DFT results

[B2GP-PLYP-D3(BJ)//ωB97X-D3(BJ)] gas-phase dissociation Ti(NMe2)3(OSiH3) → Ti(NMe2)3 + SiH3O (remark: not checked against measurements): bond strength (BDE, 0 K) = 5.68 eV
[r2SCAN+rVV10] bare AlN(10-10) surface, reaction Ti(NMe2)4 → Ti(NMe2)3* + NMe2* (dissociative adsorption), A = 0.93 nm² per surface cell: ΔZPE_ads before reaction = 0.02 eV, zero-point correction to ΔE_rxn, from the separated reactants to the product = -0.01 eV
[ωB97M-V/SMD//B3LYP-D4] transition state in the aqueous oxidation of the Ge-H bond of Ge(GeH3)3-H (a cluster model of germanium) by ClO⁻, 3 further explicit waters, etchant at 1 mol/L, one-step oxidation; at this point: Ge-O forms, H-O forms, Ge-H breaks and O-Cl breaks: Wiberg bond index of the Ge–H bond to the leaving group = 0.67, IAO charge on the central Ge atom = 0.04 e, IAO charge on the leaving H = 0.05 e, Ge-O WBO (bond being formed) = 0.11
[r2SCAN molecular dynamics] bare Mo(110) surface, one impact of a neutral 50 eV Ar atom, snapshot at maximum force on the projectile, 75° off normal, 0 K slab, initial line of flight 1.83 and 1.43 Å from two outermost-layer Mo atoms (remark: one trajectory, not a mean): net force on the projectile = 12.3 eV/Å, projectile distance to the closest molybdenum atom = 1.98 Å, instantaneous penetration depth of the projectile from the topmost host atom (negative above it) = -1.74 Å, E_kin of the projectile = 45.68 eV
[optB88-vdW//rev-vdW-DF2] H2* → 2 H* on Al-terminated RuAl(100) with 5.6 Cl atoms per nm² preadsorbed, in-plane cell area 1.07 nm² (remark: not checked against measurements; the search may have missed a lower arrangement of the layer): ΔrE for separately adsorbed species = -0.37 eV
[PBEsol ΔSCF on r2SCAN+rVV10 geometries] CH3-functionalized a-SiO2 with 4.1 Si-CH3 sites per nm², C atom (in C5H10O2; bonded to 3 H and C; one of 3 alike) of reacted tBuCOOH (turned into C6H13O2 (with CH3 from the slab, on Si)), θ = 0.69 nm⁻² (remark: not checked against measurements; one small patch, and a learned potential made the glass; other products may be lower): core-level C 1s binding-energy shift (relative to C bonded to 3 H and C in gaseous tBuCOOH, a mean over 3 such atoms) = -1.18 eV
[HSE06 on r2SCAN geometries] a-InZnO (In:Zn = 1:3), Zn atom (bonded to 4 O; 2.54 Å from the defect) at interstitial H (charge +1; as a hydroxyl; nearest metals Zn at 2.3 Å, Zn at 2.5 Å, In at 2.6 Å, In at 2.9 Å and Zn at 2.9 Å) (remark: such values missed their lab check; a learned potential made the glass; includes a lasting rearrangement of the glass): C_Q (e²qQ/h) of ⁶⁷Zn = -19.7 MHz
[r2SCAN] RuSi (ruthenium monosilicide) (Pm-3m), (110)[001] shear loading, all other σij = 0 (remark: not checked against measurements; in r2SCAN an instability sets in before the peak): engineering shear strain γm corresponding to the stress maximum = 28 %
[r2SCAN with HSE06 band edges] ordered Mg0.125Zn0.875Se (F-43m), Ge substituting for Se (GeSe), ordered alloy, 16e site, 4 Zn neighbours at a mean 2.47 Å (remark: may be too deep; the host's gap may be too narrow): (2+/1+) thermodynamic transition level above the valence band edge = 0.43 eV, (2+/1+) thermodynamic transition level below the conduction band edge = 2.06 eV, (1+/0) thermodynamic transition level above the valence band edge = 0.67 eV, donor ionization energy (1+/0) = 1.82 eV
[r2SCAN-D4//ωB97X-D3(BJ)] gas-phase conversion of YCl3 to Y(CH3O)Cl2 via protonolysis by CH3OH with release of HCl (remark: the same calculation in ωB97M-V missed its lab check on transition metals' reaction enthalpies): enthalpy of reaction at 298 K = 29.6 kJ mol⁻¹
[HSE06] an O vacancy near the interface of SiO2 on Si0.75Ge0.25(110) strained to Si, 2.4 Å into the amorphous SiO2 from interface 1, at a site bonded to 2 Si (remark: one site in one model; this method missed its lab check): isotropic Si-29 hyperfine coupling constant of the atom with the largest spin density, charge state +1 = -1110.3 MHz
[r2SCAN+rVV10] a bilayer of MoSiGeN4 (N-Ge-N-Mo-N-Si-N from the bottom) on MoSiGeN4 (N-Si-N-Mo-N-Ge-N from the bottom) in AbBcBbA AcCbCcA stacking, sites lettered from the bottom, anions in capitals (remark: not checked against measurements): energy relative to the AbBcBbA BaAcAaB stacking = 89.50 meV per unit cell, van der Waals gap (distance between facing atomic planes) = 3.381 Å